{"formula": "an O vacancy near the interface of SiO2 on the polar faces of 4H-SiC", "case": "3.5 Å into the amorphous SiO2 from interface 1, the Si face, (0001), of 4H-SiC against SiO2, total charge 0, reaction: Si-Si + a free H atom → Si• + H-Si, or a bridge of H", "xc": "HISS", "remark": "one path at one site in one model; the products have a lower arrangement; not checked against measurements", "E_fin relative to the isolated neutral site and a free H atom [eV]": -1.82}